TcGa4ZnTe8 in P-4, tetragonal / r2SCAN+rVV10 / gain of a non-collinear order over the lowest collinear one: 0.0 meV per magnetic atom / gain of a non-collinear order with the crystal held: 0.0 meV per magnetic atom / gain of a non-coplanar order over the lowest flat or collinear one: 0.0 meV per magnetic atom / gain of the lowest order found, collinear or not, over the try's own: 0.0 meV per magnetic atom / net moment per magnetic atom with spins free to turn: 0.00 μB / magnetisation with spins free to turn: 0.00 T
Mn6P2Se3 in R3m, rhombohedral / r2SCAN+rVV10 / gain of a non-collinear order over the lowest collinear one: 0.0 meV per magnetic atom / gain of a non-collinear order with the crystal held: 0.0 meV per magnetic atom / gain of a non-coplanar order over the lowest flat or collinear one: 0.0 meV per magnetic atom / gain of the lowest order found, collinear or not, over the try's own: 0.0 meV per magnetic atom / net moment per magnetic atom with spins free to turn: 0.00 μB / magnetisation with spins free to turn: 0.00 T